Computed values

amorphous In-Zn oxide (In:Zn = 5:1), hydroxyl's O at interstitial H (charge -1; with two electrons trapped on metals)
functional: LAK on r2SCAN geometries
remark: such values missed their lab check; a learned potential made the glass; most sites may ionize in a larger cell; some sites aren't minima in HSE06; most sites include a lasting rearrangement of the glass; most sites are probably less stable than at charge +1
size of the quadrupole coupling C_Q of ¹⁷O (mean over the 4 sites where it's bonded to 1 In and 1 Zn): 5.89 MHz

B/P co-doped amorphous silica (3 B and 2 P per 14 Si, Si₂₈B₆P₄O₇₅ supercell), reaction P=O + H2 → P(H)-OH of one molecule with one P=O bond, at one 1.45 Å bond picked for a low product, with the attacked P bonded to 4 O, and the double bond's O to 1 P, before the molecule comes
functional: r2SCAN+rVV10
remark: the glass is a bond-switching model
Bader charge of the attacked P: 3.74 e
Bader charge of the double bond's O: -1.45 e

first intermediate in the aqueous cleavage of the Si-N bond of SiF2-NH in the ring SiF2NH(SiH2NH)3 (a cluster model of silicon nitride) by HF, 3 further explicit waters, etchant at 1 mol/L, associative path; at this point: adduct
functional: ωB97M-V/SMD//B3LYP-D4
Si-N Wiberg bond order (bond to the leaving group): 0.74
intrinsic atomic orbital charge on the central Si: 1.91 e
intrinsic atomic orbital charge on the leaving N: -1.19 e

antiferrodistortive strontium titanate, Co at the Ti position, charge -2, spin 3/2, about Ci symmetry, nucleus: O with 1 Ti at 1.81 Å, 1 Co at 2.05 Å and 4 Sr at 2.70 to 2.79 Å, 2.05 Å from the atom with the most spin, mean of 6 alike
functional: HSE06 hybrid DFT
remark: some of the distortion may be the host's own
isotropic ¹⁷O hyperfine coupling a: -15.9 MHz
axial ¹⁷O hyperfine coupling b (A∥ = a + 2b): -2.10 MHz
quadrupole coupling eQVzz/h of ¹⁷O: -0.66 MHz
field-gradient asymmetry η: 0.36
net spin on the atom (in its Voronoi cell): 0.036 electrons
net s spin on the atom (in its PAW sphere): 0.005 electrons

hydroxylated α-cristobalite SiO₂(101) (single silanols, 4.9 OH/nm²), reaction O-TaCl3(OH)* + H2O → O-TaCl2(OH)2* + HCl (co-reactant's ligand exchange; following O-H* + TaCl5 → O-TaCl4* + HCl and then O-TaCl4* + H2O → O-TaCl3(OH)* + HCl; the grafted Ta is bonded to one O and one OH of the surface), slab area 1.63 nm² per cell
functional: rev-vdW-DF2//r2SCAN+rVV10
remark: not checked against measurements
reaction energy (from the separated reactants to the separated products): 0.11 eV
reaction energy (from the separated reactants to the separated products, at the best site found): -0.16 eV
reaction energy (from the separated reactants to the adsorbed products, before desorption): -0.36 eV
desorption energy of the gaseous product: 0.47 eV

a-Al₂O₃/a-InGaZnO₄ stack, O atom (bonded to 2 Al at 1.76 to 1.82 Å and 1 Ga at 1.96 Å; 0.9 Å into the amorphous Al2O3 from the interface) in a stack
functional: r2SCAN ΔSCF on HSE06 geometries
remark: atoms' shifts narrowly missed their lab check; one small model of the interface
core-level O 1s binding-energy shift (relative to the mean line inside the amorphous Al2O3): -0.57 eV

W impurity at the bcc Mo Σ9 (221)[11̄0] symmetric tilt GB, boundary loaded with 1.12 solute atoms per nm²
functional: r2SCAN meta-GGA
remark: this method missed its lab check; the solute's site lies off the boundary plane
segregation energy from its most stable site in bulk Mo (negative if bound) (most stable site): 0.00 eV

rhodium silicide in Pnma, C diffusing interstitially, fastest direction: [100], at 1 bar CH₄ and 1 bar H₂, dilute limit, compound formation neglected
functional: RPBE + harmonic transition-state theory on rescaled r2SCAN geometries and vibrations
remark: not checked against measurements
log10 of the permeability in atoms/(m s) (100 °C): -43.0
log10 of the permeability in atoms/(m s) (400 °C): -11.4
log10 of the permeability in atoms/(m s) (800 °C): 3.4

bare monoclinic-phase ZrO₂ (1̄11) substrate, F atom (bonded to C, and to Zr of the surface) of intact adsorbed CHF3, surface coverage 0.75 nm⁻²
functional: HSE06 ΔSCF on r2SCAN+rVV10 geometries
remark: not checked against measurements
core-level F 1s binding-energy shift (relative to F bonded to C in gaseous CHF3): -0.81 eV

single Ti atom adsorbed at an A-type, square-microfaceted step of Os(0001)
functional: transition-state theory on r2SCAN+rVV10
remark: this method missed its lab check on barriers
rate per path of hopping along the step's foot (25 °C): 0.047 s⁻¹
rate per path of hopping along the step's foot (100 °C): 31 s⁻¹
rate per path of hopping along the step's foot (250 °C): 51000 s⁻¹
rate per path of hopping along the step's foot (400 °C): 3.1e+06 s⁻¹

Y-for-B substitution in a suspended h-BN monolayer
functional: rev-vdW-DF2
remark: depends on the cell's size; a lower bound, as the guest's own compounds aren't counted; not checked against measurements
formation energy when neutral (B-rich, with Y from hcp Y): 2.69 eV
formation energy when neutral (N-rich, with Y from hcp Y): 0.14 eV

interstitial H₂ molecule in 3:1:1 amorphous In-Ga-Zn oxide (ratio In:Ga:Zn), mean over sites next to voids
functional: HISS + transition-state theory with r2SCAN prefactors
remark: a learned potential made the glass; not checked against measurements
log10 of the lowest-barrier hop's rate per second (charge 0, H2 moves to another place, at 100 °C): -1.5
log10 of the lowest-barrier hop's rate per second (charge 0, H2 moves to another place, at 250 °C): 2.4
log10 of the lowest-barrier hop's rate per second (charge 0, H2 moves to another place, at 400 °C): 4.6

the reaction HfCpCl3* → HfCpCl2* + Cl* on Hf/N-terminated HfN(100)
functional: rev-vdW-DF2
remark: this method missed its lab check
activation barrier from the adsorbed reactant: 0.31 eV
energy of the transition state relative to the gas-phase reactant: -3.16 eV

amorphous indium gallium zinc oxide with an atomic ratio of In:Ga:Zn = 2:1:3, Zn atom (bonded to 5 O at 1.95 to 2.25 Å), defect-free quenched configuration #4
functional: r2SCAN meta-GGA
remark: such values missed their lab check; a learned potential made the glass
quadrupole coupling C_Q of ⁶⁷Zn: 27.2 MHz
field-gradient asymmetry η: 0.27

bare bixbyite In2O3(111), C atom (bonded to 2 H, O and C) of intact adsorbed EtOH, coverage 0.56 per nm²
functional: HSE06 ΔSCF on r2SCAN+rVV10 geometries
core-level C 1s binding energy (from the vacuum level of the adsorbate-free surface, calibrated to one measured line): 292.15 eV

CaF₂ (111), reaction Ca* + F* + HCOOH(g) → Ca(HCOO)* + HF(g) at a top Ca atom (originally bonded to 7 F), 1.52 nm^2 surface supercell
functional: HSE06-D3(BJ)//r2SCAN+rVV10
remark: not checked against measurements
reaction energy of the ligand's uptake: 0.06 eV